First-principles data

MgLaPt2Al2 (P-3m1) by SCAN+rVV10 → electronic density of states near the Fermi level (within about 0.2 eV) 0.502 states/eV per atom
Ti2MoGe6 (C222) by GGA-PBEsol → electronic density of states near the Fermi level (within about 0.2 eV) 0.333 states/eV per atom, arithmetic mean of the Voigt and Reuss shear moduli 111.8 GPa, polycrystalline Young's modulus (Hill) 266.7 GPa, Poisson's ratio from the Hill-averaged bulk and shear moduli 0.193, longitudinal acoustic velocity (polycrystalline average) 6.211 km/s, S-wave velocity of the polycrystalline material 3.831 km/s
NbPbO3 (#221) by HSE → electronic density of states near the Fermi level (within about 0.2 eV) 0.306 states/eV per atom
Pt6WCr (#187) by DFT-LDA → electronic density of states near the Fermi level (within about 0.2 eV) 1.103 states/eV per atom, spin polarization near the Fermi level 31.67 %, maximum atom-resolved spin moment 2.638 μ_B